Simulation summary

SCAN gives Be4GeSn [No. 166] (remark: doubtful: it includes the strain energy of another functional's geometry) an energy of formation of 0.42 eV per atom.

WC predicts that Mg2ScWS6 [No. 146] (remark: doubtful: it includes the strain energy of another functional's geometry) has an energy of formation of -1.14 eV per atom.

r²SCAN+rVV10 gives HfSi3C4 [No. 160] (remark: doubtful: it includes the strain energy of another functional's geometry) an energy of formation of -0.22 eV per atom.

BEEF-vdW predicts that ZrSn2Se6 [C2/m] (remark: doubtful: it relaxed to a cell whose proportions differ from the given one's by over 8%) has an energy of formation of -0.63 eV per atom.